Computed values

Ni2Cr2Ti2O9 (No. 165) by r2SCAN+U → V/N 9.9 Å³ per atom
K10Sn(PO4)4 (P1) by DFT-HSE06 → calculated lowest direct bandgap 5.30 eV